| Compound | System | Functional | Remark | Zinc-67 quadrupolar coupling C_Q [MHz] |
|---|---|---|---|---|
| amorphous InGaZnO4 | Zn atom (bonded to 4 O; 3.59 Å from the defect) at interstitial H (charge -1; as H on metal; nearest metals Zn at 1.6 Å, Ga at 1.9 Å, Zn at 2.7 Å, Zn at 3.0 Å and Zn at 3.6 Å) | LAK on r2SCAN geometries | such values missed their lab check; a learned potential made the glass; usually not the lowest form at this charge | 20.9 |